We ran MS2 on the (111) surface of Al (aluminum) (7.0 Å thin film) and found that its electron work function is 3.84 eV. In the lab, the (111) surface of Al (Fm-3m) shows a work function of 4.25 eV (single crystal, (111) face, clean surface).